Task: estimate the PBEsol on HSE06 geometries result for a vacancy of Si next to interstitial F in diamond cubic Si (Fd-3m) (charge 0, spin 1/2, about Cs symmetry, nucleus: F with 1 Si at 1.64 Å, part of the defect, 2.88 Å from the atom with the most spin).
Answer: local spin population from Voronoi analysis 0.030 electrons

Q: What does PBEsol on HSE06 geometries give for a nearest-neighbor P_Si–O_N pair in β-trisilicon tetranitride (charge +1, spin 1/2, on the N site with 3 Si at a mean 1.73 Å, about Cs symmetry, nucleus: Si with 4 N at 1.71 to 1.79 Å, 2.76 Å from the atom with the most spin, mean of 2 alike) (remark: this charge is never the stable one)?
A: The local spin population from Voronoi analysis is 0.004 electrons.

Task: estimate the HSE06 hybrid DFT result for a nearest-neighbor F_i–P_Si pair in low quartz (silicon(IV) oxide) (charge +1, spin 1/2, about C1 symmetry, nucleus: Si with 4 O at 1.62 to 1.88 Å and 1 F at 1.64 Å, 1.88 Å from the atom with the most spin) (remark: HSE06, which gave the structure, may spread the hole too far).
Answer: local spin population from Voronoi analysis -0.011 electrons, atomic s spin population ρs (PAW sphere) -0.002 electrons, site-projected net spin of p character (PAW sphere) -0.005 electrons and Nd↑ − Nd↓ in the atom's PAW sphere -0.004 electrons

Task: estimate the DD-PBE0 on HSE06 geometries result for the Mn_Si defect in 4H-carborundum (4H polytype, charge 0, spin 3/2, on the hexagonal site of Si, about C3v symmetry, nucleus: Si with 4 C at 1.88 to 1.89 Å, 3.09 Å from the atom with the most spin, mean of 6 alike) (remark: may be spin-contaminated).
Answer: local spin population from Voronoi analysis 0.010 electrons

Q: What does DD-PBE0 on HSE06 geometries give for a nearest-neighbor V_Si–V_Ge pair in zinc blende Si0.5Ge0.5 (F-43m, no. 216) (an ordered alloy, charge -1, spin 1/2, about C1 symmetry, nucleus: Ge with 3 Si at 2.41 to 2.49 Å, 3.61 Å from the atom with the most spin) (remark: the ground state is unsure; sensitive to the k-mesh)?
A: The local spin population from Voronoi analysis is 0.171 electrons.

Q: What does DD-PBE0 on HSE06 geometries give for Co on Hf's site in monoclinic HfO2 (P21/c) (charge +1, spin 1, about C1 symmetry, nucleus: Co with 6 O at 1.83 to 2.06 Å, part of the defect and with the most spin) (remark: a lower, rearranged state exists; the ground state is unsure)?
A: The local spin population from Voronoi analysis is 1.195 electrons.

Q: What does DD-PBE0 on HSE06 geometries give for a nearest-neighbor V_O–C_N pair in sinoite (disilicon dinitride oxide) (charge +2, spin 1/2, about C1 symmetry, nucleus: Si with 1 O at 1.62 Å, 2 N at 1.71 to 1.75 Å and 1 C at 1.80 Å, 1.8 Å from the atom with the most spin)?
A: The local spin population from Voronoi analysis is 0.016 electrons.